Calculated properties

At the transition-state theory on r²SCAN+rVV10 level, the reaction SiCl2(g) + H* → SiHCl2* (insertion in a surface bond) at a surface Si atom on H-covered Si(001)-2×1, strained by +3.0% in its plane (2.51 nm² cell) (remark: not checked against measurements) shows a base-10 logarithm of the per-site rate (s⁻¹, per free site) of barrier crossing from the gas at 1 Torr and 400 °C of 1.7, a base-10 logarithm of the per-site rate (s⁻¹, per free site) of barrier crossing from the gas at 1 Torr and 600 °C of 1.7, a base-10 logarithm of the per-site rate (s⁻¹, per free site) of barrier crossing from the gas at 1 Torr and 800 °C of 1.7, a base-10 logarithm of the per-site rate (s⁻¹, per free site) of barrier crossing from the gas at 1 Torr and 1000 °C of 1.8, a log10 of the rate constant in s⁻¹ from the adsorbed state at 400 °C of 7.9 and a log10 of the rate constant in s⁻¹ from the adsorbed state at 600 °C of 8.9. At the transition-state theory on RPBE//r²SCAN+rVV10 level, the reaction O-H* + SiH2I2 → O-SiH2I* + HI (first ligand exchange) on OH-terminated α-cristobalite SiO₂(101), 4.9 single SiOH/nm² (1.63 nm² cell) (remark: r2SCAN+rVV10 missed its lab check on barriers) shows a base-10 logarithm of the per-site rate (s⁻¹, per free site) of barrier crossing from the gas at 1 Torr and 100 °C of -14.7, a base-10 logarithm of the per-site rate (s⁻¹, per free site) of barrier crossing from the gas at 1 Torr and 200 °C of -11.6, a base-10 logarithm of the per-site rate (s⁻¹, per free site) of barrier crossing from the gas at 1 Torr and 300 °C of -9.6 and a base-10 logarithm of the per-site rate (s⁻¹, per free site) of barrier crossing from the gas at 1 Torr and 400 °C of -8.2. According to transition-state theory on rev-vdW-DF2//r²SCAN+rVV10, the reaction SiH2Cl2(g) → SiH2Cl* + Cl* (dissociative adsorption; SiH2Cl goes to the Ge atom and Cl to the Si atom) at two bonded surface atoms (bare Si and bare Ge) on hydrogen-passivated silicon (110) surface outside the reaction site (1.25 nm² cell) (remark: r2SCAN+rVV10 missed its lab check on barriers) has a base-10 logarithm of the per-site rate (s⁻¹, per free site) of barrier crossing from the gas at 1 Torr and 400 °C of 1.2, a base-10 logarithm of the per-site rate (s⁻¹, per free site) of barrier crossing from the gas at 1 Torr and 600 °C of 1.1, a base-10 logarithm of the per-site rate (s⁻¹, per free site) of barrier crossing from the gas at 1 Torr and 800 °C of 1.2, a base-10 logarithm of the per-site rate (s⁻¹, per free site) of barrier crossing from the gas at 1 Torr and 1000 °C of 1.2, a log10 of the rate constant in s⁻¹ from the adsorbed state at 400 °C of 9.9 and a log10 of the rate constant in s⁻¹ from the adsorbed state at 600 °C of 10.3. According to transition-state theory on r²SCAN+rVV10, the reaction AsH3(g) → AsH2* + H* (dissociative adsorption) at the two atoms of one dimer (bare Si and bare Si) on clean Si(001)-2×1 with a single Ga atom at the nearest non-bonded equivalent surface site (2.36 nm² cell) (remark: this method missed its lab check on barriers) has a base-10 logarithm of the per-site rate (s⁻¹, per free site) of barrier crossing from the gas at 1 Torr and 400 °C of 4.5, a base-10 logarithm of the per-site rate (s⁻¹, per free site) of barrier crossing from the gas at 1 Torr and 600 °C of 4.1, a base-10 logarithm of the per-site rate (s⁻¹, per free site) of barrier crossing from the gas at 1 Torr and 800 °C of 3.9, a base-10 logarithm of the per-site rate (s⁻¹, per free site) of barrier crossing from the gas at 1 Torr and 1000 °C of 3.7, a log10 of the rate constant in s⁻¹ from the adsorbed state at 400 °C of 9.1 and a log10 of the rate constant in s⁻¹ from the adsorbed state at 600 °C of 9.9. According to transition-state theory on HSE06-D3(BJ)//r²SCAN+rVV10, the reaction GaCH3(g) + H* → GaH(CH3)* (insertion in a surface bond) at a surface N atom on H-covered GaN(000-1) (H on three top atoms in four, 1.05 nm² cell) (remark: not checked against measurements) has a base-10 logarithm of the per-site rate (s⁻¹, per free site) of barrier crossing from the gas at 1 Torr and 700 °C of 3.3, a base-10 logarithm of the per-site rate (s⁻¹, per free site) of barrier crossing from the gas at 1 Torr and 900 °C of 3.2, a base-10 logarithm of the per-site rate (s⁻¹, per free site) of barrier crossing from the gas at 1 Torr and 1100 °C of 3.1, a log10 of the rate constant in s⁻¹ from the adsorbed state at 700 °C of 7.3, a log10 of the rate constant in s⁻¹ from the adsorbed state at 900 °C of 8.3 and a log10 of the rate constant in s⁻¹ from the adsorbed state at 1100 °C of 9.0. According to transition-state theory on rev-vdW-DF2//r²SCAN+rVV10, the etch step (*Ge)2(*GeBr)GeBr + Br2(g) → (*Ge)2GeBr2 + *GeBr2 (Br2 breaking the Ge-Ge dimer bond) on Br-terminated Ge(100)-(2×1) (one Br per dimer atom) (1.28 nm² cell) (remark: r2SCAN+rVV10 missed its lab check on barriers; a lower path may exist) has a log10 reaction rate (s⁻¹ per free site, from gas, 1 Torr, 25 °C) of -2.1, a log10 reaction rate (s⁻¹ per free site, from gas, 1 Torr, 250 °C) of -0.3, a log10 reaction rate (s⁻¹ per free site, from gas, 1 Torr, 600 °C) of 0.8, a log10 of the rate constant in s⁻¹ for reaction from the adsorbed state at 25 °C of 4.3, a log10 of the rate constant in s⁻¹ for reaction from the adsorbed state at 250 °C of 7.7 and a log10 of the rate constant in s⁻¹ for reaction from the adsorbed state at 600 °C of 9.5. According to transition-state theory on rev-vdW-DF2//r²SCAN+rVV10, the reaction SiCl2(g) + H* → SiHCl2* (insertion in a surface bond) at a surface C atom at a step's edge on H-covered 4H-SiC(0001) with bilayer steps (2.62 nm² cell) (remark: not checked against measurements) has a base-10 logarithm of the per-site rate (s⁻¹, per free site) of barrier crossing from the gas at 1 Torr and 1100 °C of -4.2, a base-10 logarithm of the per-site rate (s⁻¹, per free site) of barrier crossing from the gas at 1 Torr and 1350 °C of -3.1, a base-10 logarithm of the per-site rate (s⁻¹, per free site) of barrier crossing from the gas at 1 Torr and 1600 °C of -2.3 and a log10 of the rate constant in s⁻¹ from the adsorbed state at 1100 °C of 4.8. At the transition-state theory on RPBE//r²SCAN+rVV10 level, the reaction PH3(g) → PH2* + H* (dissociative adsorption; PH2 goes to the Ga atom and H to the As atom) at two bonded surface atoms (bare Ga and bare As) on unpassivated clean GaAs(110) surface (1.35 nm² cell) (remark: r2SCAN+rVV10 missed its lab check on barriers) shows a base-10 logarithm of the per-site rate (s⁻¹, per free site) of barrier crossing from the gas at 1 Torr and 400 °C of -6.3, a base-10 logarithm of the per-site rate (s⁻¹, per free site) of barrier crossing from the gas at 1 Torr and 550 °C of -4.7 and a base-10 logarithm of the per-site rate (s⁻¹, per free site) of barrier crossing from the gas at 1 Torr and 700 °C of -3.5. According to transition-state theory on HSE06-D3(BJ)//r²SCAN+rVV10, the etch step (*N)2(*NH)Si(SH) + H2O(g) → (*N)2Si(OH)(SH)···*NH2 (H2O adding across the Si-N back bond (to *NH)) on β-Si3N4(0001) with 6.0 NH2 and 6.0 NH per nm² (1.50 nm² cell) (remark: r2SCAN+rVV10 missed its lab check on barriers) has a log10 reaction rate (s⁻¹ per free site, from gas, 1 Torr, 25 °C) of -22.9, a log10 reaction rate (s⁻¹ per free site, from gas, 1 Torr, 250 °C) of -12.4, a log10 reaction rate (s⁻¹ per free site, from gas, 1 Torr, 600 °C) of -6.7, a log10 of the rate constant in s⁻¹ for reaction from the adsorbed state at 25 °C of -18.4, a log10 of the rate constant in s⁻¹ for reaction from the adsorbed state at 250 °C of -5.5 and a log10 of the rate constant in s⁻¹ for reaction from the adsorbed state at 600 °C of 1.4.